binary-encounter-Bethe (BEB) theory on Hartree-Fock orbitals with an ωB97M-V threshold gives gaseous c-C5HF7 (name: 1,3,3,4,4,5,5-heptafluorocyclopentene) (remark: not checked against measurements) an energy of the electron-impact ionisation cross-section maximum of 118 eV.
binary-encounter-Bethe (BEB) theory on Hartree-Fock orbitals with an ωB97M-V threshold gives gaseous Hnacnac (name: N,N'-dimethyl-2,4-pentanediimine (enamine)) (remark: not checked against measurements) an energy of the electron-impact ionisation cross-section maximum of 76 eV.
binary-encounter-Bethe (BEB) theory on Hartree-Fock orbitals with an ωB97M-V threshold predicts that gaseous GeCl4 (name: germanium tetrachloride) (remark: not checked against measurements) has an energy of the electron-impact ionisation cross-section maximum of 71 eV.
binary-encounter-Bethe (BEB) theory on Hartree-Fock orbitals with an ωB97M-V threshold gives gaseous c-C5F8 (name: octafluorocyclopentene) (remark: not checked against measurements) an energy of the electron-impact ionisation cross-section maximum of 122 eV.
binary-encounter-Bethe (BEB) theory on Hartree-Fock orbitals with an ωB97M-V threshold predicts that gaseous SnO (name: tin monoxide) (remark: not checked against measurements; its ionization threshold is unsure) has an energy of the electron-impact ionisation cross-section maximum of 67 eV.
binary-encounter-Bethe (BEB) theory on Hartree-Fock orbitals with an ωB97M-V threshold predicts that gaseous SiHCl (name: chlorosilylene) (remark: not checked against measurements) has an energy of the electron-impact ionisation cross-section maximum of 60 eV.
binary-encounter-Bethe (BEB) theory on Hartree-Fock orbitals with an ωB97M-V threshold predicts that gaseous NHEt (name: ethylaminyl radical) (remark: not checked against measurements; its ionization threshold is unsure) has an energy of the electron-impact ionisation cross-section maximum of 79 eV.
binary-encounter-Bethe (BEB) theory on Hartree-Fock orbitals with an ωB97M-V threshold gives gaseous S2F10 (name: disulfur decafluoride) (remark: not checked against measurements; its ionization threshold is unsure) an energy of the electron-impact ionisation cross-section maximum of 130 eV.
binary-encounter-Bethe (BEB) theory on Hartree-Fock orbitals with an ωB97M-V threshold predicts that gaseous C2H6 (name: ethane) (remark: not checked against measurements) has an energy of the electron-impact ionisation cross-section maximum of 74 eV.
binary-encounter-Bethe (BEB) theory on Hartree-Fock orbitals with an ωB97M-V threshold gives gaseous GeH3Cl (name: chlorogermane) (remark: not checked against measurements) an energy of the electron-impact ionisation cross-section maximum of 64 eV.
binary-encounter-Bethe (BEB) theory on Hartree-Fock orbitals with an ωB97M-V threshold predicts that gaseous butyrolactone (name: γ-butyrolactone) (remark: not checked against measurements) has an energy of the electron-impact ionisation cross-section maximum of 89 eV.
binary-encounter-Bethe (BEB) theory on Hartree-Fock orbitals with an ωB97M-V threshold gives gaseous O2 (name: oxygen) (remark: not checked against measurements; its ionization threshold is unsure) an energy of the electron-impact ionisation cross-section maximum of 109 eV.